First-principles data

Ni4AuIn (C2/m), at 7.5 GPa by DFT (r2SCAN) → average volume per atom 12.6 Å^3/atom
O8PSbSc2 (Cmmm, no. 65) by DFT (r2SCAN) → calculated direct band gap 1.714 eV